Computed values

the reaction CH3I* → CH3* + I* on Al-terminated θ-CuAl2(001) by harmonic transition-state theory on r²SCAN+rVV10//rev-vdW-DF2 (remark: the same calculation in rev-vdW-DF2 missed its lab check on barriers) => lg(k_fwd/s⁻¹) at 200 °C 5.4, lg(k_fwd/s⁻¹) at 300 °C 6.6, lg(k_fwd/s⁻¹) at 400 °C 7.4, log10 of the reverse rate coefficient in s⁻¹ per surface site at 300 °C, for unit coverages of the reacting species -9.6, log10 of the reactive sticking coefficient at 300 °C -3.8
W(110) (clean surface), reaction C5H7O2* + H2O → Hacac + OH* at a full inhibitor layer of acetylacetone (enol) (bound by Hacac → C5H7O2* + ½ H2; 2.7 per nm²), 1.48 nm² of surface per supercell by optB88-vdW//r²SCAN+rVV10 (remark: r2SCAN+rVV10 missed its lab check on layers' densities and losses) => activation energy from the adsorbed state 0.51 eV, TS energy relative to separated reactants 0.24 eV, reaction energy with the products still adsorbed, referenced to the separated reactants 0.13 eV, E(separated products) − E(separated reactants) 2.11 eV, overall reaction energy, separated reactants to separated products (annealed surface) 1.62 eV, reaction energy for desorption of the gaseous product 1.98 eV